Computed values

formula & symmetry & system & theory & work function [eV] \\
\hline
monoclinic CoNi2Sn4(001) surface & C2/m & d_slab = 5.0 Å & r2SCAN & 4.24 \\